First-principles data

Task: estimate the r²SCAN+rVV10 result for a two-dimensional structure of NbSe₂IBr in P1̄, No. 2 (layer number N = 1).
Answer: formation energy per atom -0.87 eV per atom

Task: estimate the sX-LDA result for HfPd2Si2 in I4/mmm.
Answer: calculated band gap 0.00 eV

Q: What does DFT-LDA give for a (101̄0) slab of In₆N₃PAs₂ in P31m, No. 157 (t_film = 5.8 Å)?
A: The ionization potential is 5.22 eV.

Task: estimate the HSE06 hybrid DFT result for Ir substituting for Ga (site 1 of 2) in GaSe in P-6m2 (1 in 16) (remark: doubtful).
Answer: total spin magnetic moment of the cell 0.500 μ_B and maximum spin magnetic moment on a single atom 0.274 μ_B